Simulation summary

- transition state of the gas-phase protolysis Pt(acac)2 + H2O2 → Pt(acac)(OOH) + Hacac, singlet path; Hacac: acetylacetone (enol), acac: acetylacetonate: ωB97X-D3(BJ) length of the developing hydrogen–oxygen bond 1.27 angstrom, Mayer's bond order for the nascent hydrogen-oxygen bond 0.43
- CoSi2 (cobalt disilicide) in Fm-3m, No. 225, cleavage through a sheet of P on Si sites in the (111) plane, fluorite lattice, P sheet at 2.05 per nm² = 1 per 4 2D primitive cells, neutral cell, interplanar spacing at the cut 1.53 Å, Si termination on both cleaved faces: r2SCAN traction at a rigid opening displacement of 2.2 Å 1.78 GPa
- wurtzite zinc monoxide in P6_3mc, No. 186, (Ag_Zn + N_O) complex, charge +3, spin 1/2, about Cs symmetry, nucleus: O with 4 Zn at 1.98 to 2.01 Å, 4.82 Å from the atom with the most spin: r2SCAN on HSE06 geometries (remark: in a test radical the isotropic part was over 25% off the all-electron value) Fermi contact hyperfine coupling a_iso of ¹⁷O 3.98 MHz, ¹⁷O anisotropic hfi parameter (A∥ − a)/2 1.42 MHz
- Si–Ge bond cleavage in Si(GeH3)(OH)2-GeH3 (a cluster model of SiGe) by F⁻ in aqueous solution, 6 additional explicit water molecules, 1 M etchant, associative mechanism: PBE0-D3(BJ)/SMD//B3LYP-D4 (remark: this method missed its lab check; ωB97M-V's barriers for Ge and SiGe are far above those from measured etch rates) Gibbs free energy barrier at 25 °C (largest rise from the reactants or any preceding minimum) 37.6 kJ/mol, log10 of the reaction rate per bond in 1/s from the Eyring equation at 25 °C with 1 M etchant 6.2